DFT results

InPt4La (Cmmm) by MS0 => density of states within about 0.2 eV of the Fermi level 0.389 states/eV per atom
HfRh5 (Cmmm), at 8 GPa by r2SCAN => density of states within about 0.2 eV of the Fermi level 1.021 states/eV per atom